Calculated properties

Ba3Se5Ti (I4/mcm) / DFT (r2SCAN) / lowest optical phonon at the zone centre (negative if imaginary): 37.92 cm⁻¹
Hg3SSe2 (I-4m2), with the lattice vectors of Cd3SSe2 / DFT (r2SCAN) / lowest optical phonon at the zone centre (negative if imaginary): 10.84 cm⁻¹
AlAs2In4P3 (Imm2) / DFT (r2SCAN) / lowest optical phonon at the zone centre (negative if imaginary): 48.79 cm⁻¹ / mean lattice thermal conductivity at 300 K: 20.14 W/(m K) / mean lattice thermal conductivity at 300 K with a single isotope of each element: 20.18 W/(m K)
SrCuSn3 (I4mm) / DFT (PBEsol) / lowest optical phonon at the zone centre (negative if imaginary): 58.60 cm⁻¹ / resistivity from phonons at 300 K (in the basal plane): 14.47 μΩ cm / resistivity from phonons at 300 K (along c): 83.70 μΩ cm / electron-phonon coupling constant λ: 0.450 / electrons' mean free path at 300 K: 9.383 nm